First-principles data

| Compound | Case | Functional | Remark | Result |
|---|---|---|---|---|
| amorphous InGaZnO4 of low density (4.75 g/cm³) | O atom (bonded to 2 In, 1 Ga and 1 Zn; to 1 In, 1 Ga and 1 Zn without the defect; 2.98 Å from the defect) at an O vacancy (charge +2; the missing O was bonded to 1 In and 1 Ga; nearest metals In at 2.4 Å, Ga at 2.5 Å, In at 3.0 Å, Ga at 3.3 Å and Zn at 3.3 Å) | DFT (r2SCAN) | such values missed their lab check; a learned potential made the glass; includes a lasting rearrangement of the glass | C_Q(¹⁷O) -2.23 MHz; ηQ 0.73 |
| amorphous In-Ga-Zn oxide (In:Ga:Zn = 2:2:1) | O atom (bonded to 2 In, 1 Ga and 1 Zn; 2.77 Å from the defect) at interstitial H (charge -1; as H on metal; nearest metals In at 1.8 Å, In at 2.0 Å, Ga at 2.8 Å, In at 3.1 Å and Zn at 3.2 Å) | LAK on r2SCAN geometries | such values missed their lab check; a learned potential made the glass; usually not the lowest form at this charge | C_Q(¹⁷O) 3.09 MHz |
| amorphous indium zinc oxide with an atomic In:Zn ratio of 1:5 | O atom (bonded to 3 In and 1 Zn; 3.91 Å from the defect) at interstitial H (charge -1; as a hydroxyl; nearest metals Zn at 2.3 Å, Zn at 2.3 Å, In at 2.5 Å, Zn at 2.6 Å and Zn at 2.6 Å) | DFT (r2SCAN) | such values missed their lab check; a learned potential made the glass; it may ionize in a larger cell; metals trap two of the electrons, and in HSE06 such forms are almost never as stable as charge +1; includes a lasting rearrangement of the glass | C_Q(¹⁷O) 3.42 MHz; ηQ 0.60 |
| amorphous indium gallium oxide with an atomic In:Ga ratio of 1:2 | O atom (bonded to 2 In and 1 Ga at 1.84 to 2.21 Å) (the lower in coupling of 2 such), pristine, quenched model 2 | LAK on r2SCAN geometries | such values missed their lab check; a learned potential made the glass | C_Q(¹⁷O) 4.28 MHz |
| amorphous Ga2O3 | O atom (bonded to 3 Ga; 2.89 Å from the defect) at an O vacancy holding one H (charge -1; as H on metal; the missing O was bonded to 3 Ga; nearest metals Ga at 1.5 Å, Ga at 1.7 Å, Ga at 2.2 Å, Ga at 2.9 Å and Ga at 3.4 Å) | DFT (r2SCAN) | such values missed their lab check; a learned potential made the glass; metals trap two of the electrons, and in HSE06 such forms are almost never as stable as charge +1; includes a lasting rearrangement of the glass | C_Q(¹⁷O) 4.83 MHz; ηQ 0.64 |
| amorphous indium gallium oxide with an atomic In:Ga ratio of 3:1 | O atom (bonded to 2 In and 1 Ga; 3.39 Å from the defect) at an O vacancy holding one H (charge -1; as H on metal; the missing O was bonded to 3 In and 1 Ga; nearest metals In at 2.1 Å, Ga at 2.2 Å, In at 2.5 Å, In at 2.7 Å and In at 3.7 Å) | DFT (r2SCAN) | such values missed their lab check; a learned potential made the glass; it may ionize in a larger cell; metals trap two of the electrons, and in HSE06 such forms are almost never as stable as charge +1 | C_Q(¹⁷O) 5.80 MHz; ηQ 0.17 |
| amorphous In-Ga-Zn oxide (In:Ga:Zn = 1:4:1) | O atom (bonded to 2 Ga and 1 Zn; 2.91 Å from the defect) at an O vacancy holding one H (charge -1; as H on metal; the missing O was bonded to 3 Ga; nearest metals Ga at 1.8 Å, Ga at 2.2 Å, Ga at 2.4 Å, Ga at 2.8 Å and Zn at 3.2 Å) | HSE06 on r2SCAN geometries | such values missed their lab check; a learned potential made the glass; it may ionize in a larger cell; metals trap two of the electrons, and in HSE06 such forms are almost never as stable as charge +1 | C_Q(¹⁷O) 4.49 MHz |
| amorphous indium gallium oxide with an atomic In:Ga ratio of 2:1 | O atom (bonded to 2 In and 2 Ga; 3.04 Å from the defect) at an O vacancy holding one H (charge +1; as H on metal; the missing O was bonded to 2 In and 1 Ga; nearest metals In at 2.0 Å, In at 2.1 Å, Ga at 2.8 Å, In at 3.1 Å and Ga at 3.2 Å) | HSE06 on r2SCAN geometries | such values missed their lab check; a learned potential made the glass; includes a lasting rearrangement of the glass | C_Q(¹⁷O) 4.71 MHz |
| amorphous Ga-Zn oxide (Ga:Zn = 5:1) | O atom (bonded to 2 Ga and 1 Zn at 1.84 to 1.93 Å), defect-free, quenched sample 1 | LAK on r2SCAN geometries | such values missed their lab check; a learned potential made the glass | C_Q(¹⁷O) 4.92 MHz |
| a-In–Ga–Zn–O with cation ratio In:Ga:Zn = 5:1:6 | O atom (neighbours Ga at 1.92 Å (which has 5 O), In at 2.25 Å (5 O), In at 2.27 Å (5 O), In at 2.43 Å (6 O), In at 2.51 Å (6 O); 2.55 Å from the defect) at interstitial H (charge -1; as H on metal; nearest metals In at 2.1 Å, In at 2.2 Å, In at 2.2 Å, In at 2.9 Å and Zn at 2.9 Å) | LAK on r2SCAN geometries | such values missed their lab check; a learned potential made the glass; usually not the lowest form at this charge; the sign means little, as η is near 1 | C_Q(¹⁷O) 1.91 MHz; ηQ 0.95 |
| amorphous In-Zn oxide (In:Zn = 1:1) | O atom (bonded to 3 In and 1 Zn; 3.48 Å from the defect) at an O vacancy (charge +2; the missing O was bonded to 2 In and 2 Zn; nearest metals Zn at 2.1 Å, In at 2.3 Å, In at 2.5 Å, Zn at 3.0 Å and Zn at 3.1 Å) | HSE06 on r2SCAN geometries | such values missed their lab check; a learned potential made the glass; the sign means little, as η is near 1 | C_Q(¹⁷O) 1.76 MHz |
| amorphous In-Ga-Zn oxide (In:Ga:Zn = 10:1:1) | O atom (bonded to 3 In; 3.04 Å from the defect) at an O vacancy (charge 0; the missing O was bonded to 4 In; nearest metals In at 2.0 Å, In at 2.0 Å, In at 2.5 Å, In at 3.0 Å and Zn at 3.4 Å) | DFT (r2SCAN) | such values missed their lab check; a learned potential made the glass; it may ionize in a larger cell | C_Q(¹⁷O) 4.10 MHz; ηQ 0.04 |
| amorphous In-Ga oxide (In:Ga = 1:5) | O atom (bonded to 3 Ga; 1.90 Å from the defect) at interstitial H (charge +1; as a hydroxyl; nearest metals Ga at 2.4 Å, Ga at 2.5 Å, In at 2.7 Å, Ga at 2.8 Å and Ga at 3.0 Å) | HSE06 on r2SCAN geometries | such values missed their lab check; a learned potential made the glass | C_Q(¹⁷O) 4.65 MHz |
| a-In–Ga–Zn–O with cation ratio In:Ga:Zn = 1:3:6 | O atom (bonded to 2 Ga and 2 Zn; 3.54 Å from the defect) at interstitial H (charge +1; as a hydroxyl; nearest metals Zn at 2.5 Å, Zn at 2.5 Å, Zn at 2.5 Å, In at 2.6 Å and Zn at 3.1 Å) | DFT (r2SCAN) | such values missed their lab check; a learned potential made the glass | C_Q(¹⁷O) -2.68 MHz; ηQ 0.65 |
| amorphous indium zinc oxide with an atomic In:Zn ratio of 1:3 | O atom (bonded to 1 In and 3 Zn at 1.92 to 2.11 Å), pristine, quenched model 3 | LAK on r2SCAN geometries | such values missed their lab check; a learned potential made the glass | C_Q(¹⁷O) 2.18 MHz |
| a-In–Ga–Zn–O with cation ratio In:Ga:Zn = 2:1:2 | O atom (bonded to 1 In and 2 Ga; to 2 In and 2 Ga without the defect; 2.87 Å from the defect) at an O vacancy holding one H (charge +1; as H on metal; the missing O was bonded to 1 In, 1 Ga and 2 Zn; nearest metals Zn at 2.0 Å, Zn at 2.0 Å, Ga at 2.2 Å, In at 2.9 Å and Zn at 3.1 Å) | HSE06 on r2SCAN geometries | such values missed their lab check; a learned potential made the glass; includes a lasting rearrangement of the glass | C_Q(¹⁷O) 4.85 MHz |
| a-In–Ga–Zn–O with cation ratio In:Ga:Zn = 5:1:3 | O atom (bonded to 3 In and 1 Zn at 2.07 to 2.22 Å), pristine, quenched model 4 | DFT (r2SCAN) | such values missed their lab check; a learned potential made the glass | C_Q(¹⁷O) -2.36 MHz; ηQ 0.67 |
| a-In–Ga–Zn–O with cation ratio In:Ga:Zn = 4:2:3 | O atom (bonded to 1 In, 1 Ga and 2 Zn; 3.18 Å from the defect) at interstitial H (charge +1; as a hydroxyl; nearest metals Zn at 2.4 Å, Zn at 2.5 Å, Ga at 2.6 Å, In at 2.7 Å and In at 2.8 Å) | DFT (r2SCAN) | such values missed their lab check; a learned potential made the glass | C_Q(¹⁷O) -2.85 MHz; ηQ 0.35 |
| a-In–Ga–Zn–O with cation ratio In:Ga:Zn = 3:1:1 | O atom (bonded to 1 In, 1 Ga and 2 Zn; 3.59 Å from the defect) at an O vacancy (charge +2; the missing O was bonded to 2 In and 1 Zn; nearest metals In at 2.6 Å, In at 2.6 Å, Zn at 2.9 Å, Ga at 3.1 Å and In at 3.5 Å) | LAK on r2SCAN geometries | such values missed their lab check; a learned potential made the glass; includes a lasting rearrangement of the glass; the sign means little, as η is near 1 | C_Q(¹⁷O) -1.74 MHz |
| a-In–Ga–Zn–O with cation ratio In:Ga:Zn = 1:3:2 | O atom (bonded to 2 Ga and 1 Zn at 1.83 to 2.03 Å) (the lower in coupling of 2 such), pristine, quenched model 1 | LAK on r2SCAN geometries | such values missed their lab check; a learned potential made the glass | C_Q(¹⁷O) 4.75 MHz |
| amorphous In-Ga-Zn oxide (In:Ga:Zn = 3:2:1) | O atom (bonded to 3 In; 3.19 Å from the defect) at an O vacancy (charge 0; the missing O was bonded to 2 In, 1 Ga and 1 Zn; nearest metals Zn at 1.7 Å, Ga at 1.7 Å, In at 2.6 Å, In at 3.0 Å and In at 3.7 Å) | HSE06 on r2SCAN geometries | such values missed their lab check; a learned potential made the glass | C_Q(¹⁷O) 5.58 MHz |
| a-In–Ga–Zn–O with cation ratio In:Ga:Zn = 2:1:1 | O atom (bonded to 2 In and 2 Ga; 2.69 Å from the defect) at an O vacancy holding two H (charge 0; as two H on metals; the missing O was bonded to 2 Ga and 1 Zn; nearest metals Ga at 1.9 Å, Zn at 1.9 Å, Ga at 2.2 Å, Ga at 2.8 Å and In at 3.6 Å) | LAK on r2SCAN geometries | such values missed their lab check; a learned potential made the glass; includes a lasting rearrangement of the glass; the sign means little, as η is near 1 | C_Q(¹⁷O) 1.45 MHz |
| amorphous In-Ga oxide (In:Ga = 1:1) | O atom (bonded to 2 In and 1 Ga; 3.20 Å from the defect) (the higher in coupling of 2 such) at an O vacancy (charge 0; the missing O was bonded to 2 In and 1 Ga; nearest metals In at 1.6 Å, In at 1.8 Å, Ga at 2.2 Å, Ga at 3.6 Å and Ga at 3.7 Å) | HSE06 on r2SCAN geometries | such values missed their lab check; a learned potential made the glass | C_Q(¹⁷O) 6.46 MHz |
| a-In–Ga–Zn–O with cation ratio In:Ga:Zn = 1:1:2 | O atom (bonded to 2 In and 1 Ga; 3.32 Å from the defect) at interstitial H (charge +1; as a hydroxyl; nearest metals Zn at 2.3 Å, Ga at 2.4 Å, Ga at 2.7 Å, Zn at 2.9 Å and Zn at 3.1 Å) | HSE06 on r2SCAN geometries | such values missed their lab check; a learned potential made the glass; includes a lasting rearrangement of the glass | C_Q(¹⁷O) 5.28 MHz |